Calculated properties

- amorphous InGaZnO4, In atom (neighbours O at 2.02, 2.11, 2.11, 2.18 and 2.34 Å; nearest metal Ga at 2.90 Å; 2.34 Å from the defect) at an O vacancy (charge +1; the missing O was bonded to 3 In and 1 Zn; nearest metals Zn at 1.8 Å, In at 2.0 Å, In at 2.3 Å, In at 2.5 Å and Ga at 3.6 Å): r2SCAN meta-GGA (remark: a learned potential made the glass; this form is never the stable one in HSE06) site-projected s spin magnetisation (PAW sphere) 0.009 electrons, α minus β p-electron population in the atom's PAW sphere 0.010 electrons, d-orbital spin population in the atom's PAW sphere 0.005 electrons
- In-Ga-Zn oxide (amorphous, 1:3:2 metal atomic ratio), Zn atom (neighbours O at 1.93, 1.97, 2.02 and 2.31 Å; nearest metal Ga at 2.87 Å; 1.96 Å from the defect) at an O vacancy (charge +1; the missing O was bonded to 2 Ga and 1 Zn; nearest metals Ga at 1.7 Å, Ga at 1.8 Å, Zn at 2.0 Å, Ga at 2.7 Å and Zn at 3.4 Å): HSE06 on r2SCAN geometries (remark: a learned potential made the glass; this form is never the stable one in HSE06) site-projected s spin magnetisation (PAW sphere) 0.011 electrons, α minus β p-electron population in the atom's PAW sphere 0.030 electrons, d-orbital spin population in the atom's PAW sphere 0.016 electrons
- In-Ga-Zn oxide (amorphous, 5:1:6 metal atomic ratio), Zn atom (neighbours O at 1.89, 1.89 and 1.92 Å; H at 1.77 Å; nearest metal Zn at 2.79 Å; 1.77 Å from the defect) at interstitial H (charge 0; as H on metal; nearest metals Zn at 1.8 Å, Zn at 1.8 Å, Zn at 1.8 Å, In at 2.9 Å and Zn at 3.3 Å): HSE06 on r2SCAN geometries (remark: a learned potential made the glass; the structure isn't a minimum in HSE06; this form is never the stable one in HSE06) site-projected s spin magnetisation (PAW sphere) -0.007 electrons, α minus β p-electron population in the atom's PAW sphere 0.014 electrons, d-orbital spin population in the atom's PAW sphere 0.042 electrons
- amorphous In-Ga-Zn oxide (In:Ga:Zn = 3:2:1), In atom (neighbours O at 2.02, 2.10, 2.10 and 2.16 Å; nearest metal In at 3.34 Å; 4.11 Å from the defect) at an O vacancy (charge +1; the missing O was bonded to 3 In and 1 Ga; nearest metals In at 1.6 Å, Ga at 2.0 Å, In at 2.5 Å, In at 2.7 Å and Zn at 3.3 Å): r2SCAN meta-GGA (remark: a learned potential made the glass; it may ionize in a larger cell; this form is never the stable one in HSE06) site-projected s spin magnetisation (PAW sphere) 0.016 electrons, α minus β p-electron population in the atom's PAW sphere 0.002 electrons, d-orbital spin population in the atom's PAW sphere 0.000 electrons
- amorphous In-Ga-O with In:Ga = 1:5, In atom (neighbours O at 2.09, 2.10, 2.15, 2.23 and 2.47 Å; nearest metal Ga at 3.27 Å; 4.6 Å from the defect) at an O vacancy (charge +1; the missing O was bonded to 4 Ga; nearest metals Ga at 1.9 Å, Ga at 2.1 Å, Ga at 2.4 Å, Ga at 2.4 Å and Ga at 3.2 Å): r2SCAN meta-GGA (remark: a learned potential made the glass; this form is never the stable one in HSE06) site-projected s spin magnetisation (PAW sphere) 0.003 electrons, α minus β p-electron population in the atom's PAW sphere 0.002 electrons, d-orbital spin population in the atom's PAW sphere 0.000 electrons
- In-Ga-Zn oxide (amorphous, 3:1:2 metal atomic ratio), O atom (neighbours Ga at 1.84 Å (which has 4 O), In at 2.08 Å (5 O), In at 2.23 Å (6 O); 3.3 Å from the defect) at an O vacancy holding one H (charge 0; as H on metal; the missing O was bonded to 2 In, 1 Ga and 1 Zn; nearest metals Zn at 1.9 Å, Ga at 2.0 Å, In at 2.1 Å, In at 2.2 Å and Ga at 3.7 Å): r2SCAN meta-GGA (remark: a learned potential made the glass; it may ionize in a larger cell; this form is never the stable one in HSE06) site-projected s spin magnetisation (PAW sphere) 0.006 electrons, α minus β p-electron population in the atom's PAW sphere 0.028 electrons
- amorphous Ga-Zn-O with Ga:Zn = 1:5, O atom (neighbours Ga at 1.82 Å (which has 3 O), Zn at 1.93 Å (4 O), Zn at 2.09 Å (4 O); 2.88 Å from the defect) at an O vacancy (charge +1; the missing O was bonded to 1 Ga and 3 Zn; nearest metals Ga at 1.7 Å, Zn at 1.9 Å, Zn at 2.2 Å, Zn at 2.7 Å and Zn at 3.3 Å): HSE06 on r2SCAN geometries (remark: a learned potential made the glass; the structure isn't a minimum in HSE06; this form is never the stable one in HSE06) site-projected s spin magnetisation (PAW sphere) 0.004 electrons, α minus β p-electron population in the atom's PAW sphere 0.075 electrons
- In-Ga-Zn oxide (amorphous, 1:2:1 metal atomic ratio), Zn atom (neighbours O at 1.86, 1.87 and 1.94 Å; nearest metal Zn at 2.78 Å; 2.64 Å from the defect) at interstitial H (charge 0; as H on metal; nearest metals Zn at 1.7 Å, Zn at 2.6 Å, Ga at 2.9 Å, Ga at 3.2 Å and Zn at 3.3 Å): HSE06 on r2SCAN geometries (remark: a learned potential made the glass; the structure isn't a minimum in HSE06; this form is never the stable one in HSE06) site-projected s spin magnetisation (PAW sphere) -0.004 electrons, α minus β p-electron population in the atom's PAW sphere -0.004 electrons, d-orbital spin population in the atom's PAW sphere 0.002 electrons
- amorphous In-Ga-O with In:Ga = 1:1, Ga atom (neighbours O at 1.82, 1.84, 1.86 and 2.19 Å; nearest metal Ga at 2.90 Å; 2.09 Å from the defect) at an O vacancy (charge +1; the missing O was bonded to 3 Ga; nearest metals Ga at 1.9 Å, Ga at 2.1 Å, Ga at 2.3 Å, Ga at 3.3 Å and In at 3.4 Å): HSE06 on r2SCAN geometries (remark: a learned potential made the glass; the structure isn't a minimum in HSE06; it may ionize in a larger cell; this form is never the stable one in HSE06) site-projected s spin magnetisation (PAW sphere) 0.015 electrons, α minus β p-electron population in the atom's PAW sphere 0.019 electrons, d-orbital spin population in the atom's PAW sphere 0.005 electrons
- In-Ga-Zn oxide (amorphous, 1:3:6 metal atomic ratio), Zn atom (neighbours O at 1.92, 1.96 and 1.96 Å; nearest metal Zn at 3.02 Å; 1.78 Å from the defect) at an O vacancy (charge +1; the missing O was bonded to 1 Ga and 3 Zn; nearest metals Zn at 1.8 Å, Ga at 1.8 Å, Zn at 2.4 Å, Zn at 2.7 Å and Zn at 3.3 Å): r2SCAN meta-GGA (remark: a learned potential made the glass; this form is never the stable one in HSE06) site-projected s spin magnetisation (PAW sphere) 0.019 electrons, α minus β p-electron population in the atom's PAW sphere 0.028 electrons, d-orbital spin population in the atom's PAW sphere 0.013 electrons
- amorphous In-Ga-O with In:Ga = 2:1, O atom (neighbours Ga at 1.97 Å (which has 5 O), In at 2.09 Å (6 O), In at 2.10 Å (5 O); 3.15 Å from the defect) at an O vacancy (charge +1; the missing O was bonded to 3 In; nearest metals In at 1.9 Å, In at 2.1 Å, In at 2.3 Å, In at 3.4 Å and In at 3.4 Å): r2SCAN meta-GGA (remark: a learned potential made the glass; this form is never the stable one in HSE06) site-projected s spin magnetisation (PAW sphere) 0.006 electrons, α minus β p-electron population in the atom's PAW sphere 0.067 electrons
- In-Ga-Zn oxide (amorphous, 1:1:4 metal atomic ratio), Ga atom (neighbours O at 1.81, 1.83 and 1.85 Å; nearest metal Zn at 2.80 Å; 1.88 Å from the defect) with the most spin in its sphere at an O vacancy (charge +1; the missing O was bonded to 1 Ga and 2 Zn; nearest metals Zn at 1.8 Å, Ga at 1.9 Å, Zn at 2.3 Å, Zn at 3.5 Å and Zn at 3.6 Å): HSE06 on r2SCAN geometries (remark: a learned potential made the glass; this form is never the stable one in HSE06) site-projected s spin magnetisation (PAW sphere) 0.054 electrons, α minus β p-electron population in the atom's PAW sphere 0.088 electrons, d-orbital spin population in the atom's PAW sphere 0.013 electrons
- amorphous Ga-Zn oxide (Ga:Zn = 1:1), Ga atom (neighbours O at 1.81, 1.85, 1.91 and 1.94 Å; nearest metal Ga at 2.87 Å; 3.19 Å from the defect) at interstitial H (charge 0; as H on metal; nearest metals Zn at 1.8 Å, Zn at 1.9 Å, Ga at 2.5 Å, Ga at 3.2 Å and Zn at 3.5 Å): r2SCAN meta-GGA (remark: a learned potential made the glass; the structure isn't a minimum in HSE06; this form is never the stable one in HSE06) site-projected s spin magnetisation (PAW sphere) -0.001 electrons, α minus β p-electron population in the atom's PAW sphere -0.002 electrons, d-orbital spin population in the atom's PAW sphere 0.001 electrons
- In-Ga-Zn oxide (amorphous, 2:1:2 metal atomic ratio), In atom (neighbours O at 2.05, 2.07, 2.13, 2.26, 2.27 and 2.45 Å; nearest metal Ga at 3.07 Å; 3.56 Å from the defect) at an O vacancy holding two H (charge +1; as two H on metals; the missing O was bonded to 3 In and 1 Zn; nearest metals In at 2.0 Å, Zn at 2.1 Å, In at 2.3 Å, In at 2.5 Å and Zn at 3.6 Å): HSE06 on r2SCAN geometries (remark: a learned potential made the glass; the structure isn't a minimum in HSE06; this form is never the stable one in HSE06) site-projected s spin magnetisation (PAW sphere) -0.002 electrons, α minus β p-electron population in the atom's PAW sphere -0.001 electrons, d-orbital spin population in the atom's PAW sphere 0.001 electrons
- amorphous In-Zn-O with In:Zn = 1:5, O atom (neighbours Zn at 1.95 Å (which has 4 O), Zn at 1.98 Å (4 O), Zn at 2.03 Å (4 O), Zn at 2.06 Å (4 O); H at 2.18 Å; 2.18 Å from the defect) at interstitial H (charge 0; as H on metal; nearest metals Zn at 1.7 Å, Zn at 1.7 Å, Zn at 2.6 Å, Zn at 2.8 Å and Zn at 2.9 Å): LAK on r2SCAN geometries (remark: a learned potential made the glass; this form is never the stable one in HSE06) site-projected s spin magnetisation (PAW sphere) 0.005 electrons, α minus β p-electron population in the atom's PAW sphere 0.117 electrons
- In-Ga-Zn oxide (amorphous, 1:1:2 metal atomic ratio), O atom (neighbours Zn at 1.88 Å (which has 3 O), Zn at 1.95 Å (4 O), In at 2.17 Å (6 O); H at 2.28 Å; 2.28 Å from the defect) with the most spin in its sphere at interstitial H (charge 0; as H on metal; nearest metals Zn at 1.7 Å, Zn at 2.0 Å, Ga at 2.6 Å, Ga at 3.3 Å and In at 3.3 Å): HSE06 on r2SCAN geometries (remark: a learned potential made the glass; the structure isn't a minimum in HSE06; this form is never the stable one in HSE06) site-projected s spin magnetisation (PAW sphere) 0.006 electrons, α minus β p-electron population in the atom's PAW sphere 0.294 electrons
- amorphous In-Ga-Zn oxide (In:Ga:Zn = 10:1:1), H atom (neighbours In at 1.87 Å (which has 4 O), In at 1.95 Å (4 O); nearest O at 2.76 and 2.82 Å) at an O vacancy holding one H (charge 0; as H on metal; the missing O was bonded to 4 In; nearest metals In at 1.9 Å, In at 2.3 Å, Zn at 2.6 Å, In at 2.8 Å and In at 2.9 Å): HSE06 on r2SCAN geometries (remark: a learned potential made the glass; it may ionize in a larger cell; this form is never the stable one in HSE06) site-projected s spin magnetisation (PAW sphere) 0.006 electrons
- amorphous In-Zn-O with In:Zn = 2:1, In atom (neighbours O at 2.14, 2.14, 2.19, 2.19, 2.20 and 2.31 Å; nearest metal Zn at 3.03 Å; 4.34 Å from the defect) at an O vacancy (charge +1; the missing O was bonded to 3 In; nearest metals In at 1.8 Å, In at 2.3 Å, In at 3.4 Å, In at 3.6 Å and In at 3.7 Å): LAK on r2SCAN geometries (remark: a learned potential made the glass; it may ionize in a larger cell; this form is never the stable one in HSE06) site-projected s spin magnetisation (PAW sphere) 0.003 electrons, α minus β p-electron population in the atom's PAW sphere 0.002 electrons, d-orbital spin population in the atom's PAW sphere 0.001 electrons
- amorphous In-Zn-O with In:Zn = 1:3, In atom (neighbours O at 2.08, 2.12, 2.14, 2.19 and 2.28 Å; nearest metal Zn at 3.06 Å; 5.3 Å from the defect) at an O vacancy (charge +1; the missing O was bonded to 2 In and 2 Zn; nearest metals In at 2.0 Å, Zn at 2.4 Å, In at 2.5 Å, Zn at 2.7 Å and Zn at 2.8 Å): HSE06 on r2SCAN geometries (remark: a learned potential made the glass; it may ionize in a larger cell; this form is never the stable one in HSE06) site-projected s spin magnetisation (PAW sphere) 0.005 electrons, α minus β p-electron population in the atom's PAW sphere 0.002 electrons, d-orbital spin population in the atom's PAW sphere 0.000 electrons
- In-Ga-Zn oxide (amorphous, 2:1:1 metal atomic ratio), In atom (neighbours O at 2.09, 2.16, 2.17, 2.17, 2.19 and 2.59 Å; nearest metal Ga at 3.00 Å; 4.67 Å from the defect) at an O vacancy (charge +1; the missing O was bonded to 1 In, 1 Ga and 1 Zn; nearest metals Ga at 1.8 Å, In at 2.3 Å, Zn at 2.6 Å, Ga at 3.4 Å and Zn at 3.5 Å): HSE06 on r2SCAN geometries (remark: a learned potential made the glass; it may ionize in a larger cell; this form is never the stable one in HSE06) site-projected s spin magnetisation (PAW sphere) 0.003 electrons, α minus β p-electron population in the atom's PAW sphere 0.001 electrons, d-orbital spin population in the atom's PAW sphere 0.000 electrons
- amorphous In-Ga-Zn oxide (In:Ga:Zn = 4:1:1), In atom (neighbours O at 2.01, 2.12, 2.16, 2.16 and 2.21 Å; nearest metal In at 3.08 Å; 3.91 Å from the defect) at an O vacancy (charge +1; the missing O was bonded to 3 In and 1 Zn; nearest metals In at 2.2 Å, In at 2.3 Å, Zn at 2.6 Å, In at 2.6 Å and Ga at 3.3 Å): HSE06 on r2SCAN geometries (remark: a learned potential made the glass; it may ionize in a larger cell; this form is never the stable one in HSE06) site-projected s spin magnetisation (PAW sphere) 0.007 electrons, α minus β p-electron population in the atom's PAW sphere 0.001 electrons, d-orbital spin population in the atom's PAW sphere 0.001 electrons
- In-Ga-Zn oxide (amorphous, 2:3:1 metal atomic ratio), In atom (neighbours O at 2.07, 2.13, 2.16, 2.29, 2.34, 2.35 and 2.63 Å; nearest metal In at 3.20 Å; 5.88 Å from the defect) at an O vacancy (charge +1; the missing O was bonded to 2 In, 1 Ga and 1 Zn; nearest metals Zn at 1.6 Å, In at 1.9 Å, In at 2.4 Å, Ga at 2.6 Å and Ga at 3.7 Å): HSE06 on r2SCAN geometries (remark: a learned potential made the glass; it may ionize in a larger cell; this form is never the stable one in HSE06) site-projected s spin magnetisation (PAW sphere) 0.003 electrons, α minus β p-electron population in the atom's PAW sphere 0.001 electrons, d-orbital spin population in the atom's PAW sphere 0.000 electrons
- amorphous In-Zn-O with In:Zn = 1:1, H atom (neighbours In at 1.83 Å (which has 4 O), In at 2.12 Å (5 O); nearest O at 2.71 and 2.72 Å) at an O vacancy holding two H (charge +1; as two H on metals; the missing O was bonded to 2 In and 1 Zn; nearest metals Zn at 1.8 Å, In at 2.1 Å, In at 2.2 Å, In at 3.2 Å and In at 3.4 Å): LAK on r2SCAN geometries (remark: a learned potential made the glass; the structure isn't a minimum in HSE06; this form is never the stable one in HSE06) site-projected s spin magnetisation (PAW sphere) 0.023 electrons
- amorphous In-Zn-O with In:Zn = 1:2, Zn atom (neighbours O at 1.89, 1.94 and 1.98 Å; nearest metal Zn at 2.72 Å; 1.92 Å from the defect) with the most spin in its sphere at an O vacancy (charge +1; the missing O was bonded to 4 Zn; nearest metals Zn at 1.9 Å, Zn at 1.9 Å, Zn at 2.0 Å, Zn at 2.4 Å and Zn at 3.4 Å): r2SCAN meta-GGA (remark: a learned potential made the glass; it may ionize in a larger cell; this form is never the stable one in HSE06) site-projected s spin magnetisation (PAW sphere) 0.025 electrons, α minus β p-electron population in the atom's PAW sphere 0.031 electrons, d-orbital spin population in the atom's PAW sphere 0.011 electrons